{"compound": "yttrium copper antimonide (YCuSb2)", "space_group": "No. 129", "system": "(001) surface", "method": "learned potential, on a structure that it relaxed and DFT didn't", "OH adsorption energy from a machine learning potential (structure relaxed with that potential, not DFT) [eV]": -1.49}